Calculated properties

At the r2SCAN level, Y5PtCu4 (P4/mmm) shows a Drude plasma energy ħΩ_p of 4.76 eV, an RMS Fermi velocity of 5.64 ×10⁵ m/s, a ρλ of 12.6 ×10⁻¹⁶ Ω m², a minimum plasma frequency of 3.92 eV, a largest principal plasma frequency of 5.13 eV and a resistivity × MFP along the best axis of 10.8 ×10⁻¹⁶ Ω m².
According to r2SCAN, the 121Sb Mössbauer spectrum of CaPdSb (P-6m2) has an isomer shift at Sb nuclei (InSb standard) of 1.13 mm/s, a Mössbauer quadrupole coupling of antimony of -7.30 mm/s, a Vzz(Sb) of 16.6 ×10²¹ V/m² and a Sb-site field-gradient asymmetry parameter of 0.00.